DFT results

With r2SCAN, we obtain for Mg on Zn's site next to Si on Zn's site in wurtzite ZnO (P63mc) (charge +2, Cs symmetry, local vibrational mode: the highest of 9 found about its light atoms) (remark: further local modes may be missing) a fraction of the mode's kinetic energy localized on the defect's Si atom of 0.46, a KE(O)/KE(mode) for O at 1.66 Å from defect Si (higher ratio of 2 such atoms) of 0.28, a KE(O)/KE(mode) for O at 1.66 Å from defect Si (lower ratio of 2 such atoms) of 0.24 and an angle between the c axis and the displacement of the defect Si atom of 90 degrees.